Calculated properties

## Y3Cr on amorphous HfO2
r²SCAN results
remark: a learned potential made the glass
work function of the parted electrode: 3.041 eV

## Mo3Rh on amorphous ZrO2
r²SCAN results
remark: a learned potential made the glass
work function of the parted electrode: 4.214 eV
unrelaxed work of separation: 2.735 J/m²

## amorphous Al2O3–crystalline Ta3HfN4 interface, with 7 interfacial O atoms per nm²
r²SCAN results
remark: a learned potential made the glass
work function of the parted electrode: 5.749 eV

## crystalline TaVC2 on amorphous ZrO2 with 4.5 O/nm² between them
r²SCAN results
remark: a learned potential made the glass
work function of the parted electrode: 5.265 eV

## amorphous Al2O3–crystalline Ta3MoC4 interface
r²SCAN results
remark: a learned potential made the glass
work function of the parted electrode: 3.791 eV
unrelaxed work of separation: 1.141 J/m²

## largely disordered Sc3V on amorphous HfSiO4 with 2 O/nm² between them
r²SCAN results
remark: a learned potential made the glass
work function of the parted electrode: 3.144 eV
unrelaxed work of separation: 3.589 J/m²

## amorphous HfO2–largely disordered CdV interface, with 2 interfacial O atoms per nm²
r²SCAN results
remark: a learned potential made the glass
work function of the parted electrode: 4.545 eV
unrelaxed work of separation: 2.426 J/m²

## amorphous ZrO2–crystalline Cu3Ni interface
r²SCAN results
remark: a learned potential made the glass
work function of the parted electrode: 4.936 eV
unrelaxed work of separation: 0.994 J/m²

## amorphous HfO2–crystalline Cu3W interface, with 4.5 interfacial O atoms per nm²
r²SCAN results
remark: a learned potential made the glass
work function of the parted electrode: 5.617 eV
unrelaxed work of separation: 2.669 J/m²

## amorphous ZrO2–crystalline Pt3Ta interface, with 2 interfacial O atoms per nm²
r²SCAN results
remark: a learned potential made the glass
work function of the parted electrode: 5.654 eV
unrelaxed work of separation: 3.390 J/m²

## amorphous ZrO2–crystalline Nb3ZrN4 interface, with 2 interfacial O atoms per nm²
r²SCAN results
remark: a learned potential made the glass
work function of the parted electrode: 4.829 eV
unrelaxed work of separation: 3.947 J/m²

## amorphous Al2O3–crystalline Mo3ZrC4 interface, with 7 interfacial O atoms per nm²
r²SCAN results
remark: a learned potential made the glass
work function of the parted electrode: 5.374 eV

## crystalline Ti3ScN4 on amorphous HfO2
r²SCAN results
remark: a learned potential made the glass
work function of the parted electrode: 2.412 eV
unrelaxed work of separation: 1.865 J/m²

## amorphous Al2O3–crystalline Ta3W interface, with 7 interfacial O atoms per nm²
r²SCAN results
remark: a learned potential made the glass
work function of the parted electrode: 5.102 eV
unrelaxed work of separation: 2.263 J/m²

## amorphous HfO2–crystalline VN interface, with 4.5 interfacial O atoms per nm²
r²SCAN results
remark: a learned potential made the glass
work function of the parted electrode: 6.020 eV

## amorphous ZrO2–crystalline Ag3Ni interface, with 2 interfacial O atoms per nm²
r²SCAN results
remark: a learned potential made the glass
work function of the parted electrode: 5.329 eV
unrelaxed work of separation: 1.807 J/m²